r2SCAN run on Er4Ir7Ge6 (Im-3m), (211) surface finished: surface energy = 1.9 J/m^2
r2SCAN run on tetragonal GaAlN2 (P-4m2, No. 115), (100) face finished: surface energy = 2.2 J/m^2
r2SCAN run on half-Heusler TaFeSb, (110) face, no spin finished: surface energy = 2.2 J/m^2
r2SCAN run on cubic Y2RuAl (Fm-3m, No. 225), (210) face finished: surface energy = 1.2 J/m^2